DFT results

Within PBEsol, the point defect Sn<sub>Si</sub> (q = 0) in orthorhombic Pb1 Pt10 Si2 Sn1 in Pmmm (28-atom host supercell) is found to have a mean outward NN displacement Δr around the defect of 0.129 angstrom and a maximum host-atom displacement Δr<sub>max</sub> of 0.150 angstrom.

rhombohedral Co1 Ni1 Si4 (11-20) in R-3m (slab thickness = 5.7 Å) was studied in PBEsol, where its average distance from each atom to its closest neighbor equals 2.296 angstrom, its slab thickness d between the centres of the outermost atoms equals 3.833 angstrom and its minimum nearest-neighbour distance equals 2.280 angstrom.

Within r2SCAN, F substituting for O (site 1 of 3) in ScLuAl2O6 in P-3m1 (1 in 18) is found to have a lattice constant a of 3.307 angstrom, a lattice parameter c of 11.54 angstrom, an average distance from the dopant site to its nearest neighbor of 1.885 angstrom and a ΔV<sub>atom</sub>/V<sub>atom</sub> of 1.121 %.

Within optB88-vdW, orthorhombic As1 P2 V3 in Cmcm is found to have a theoretical E<sub>gap</sub> of 0.00 eV.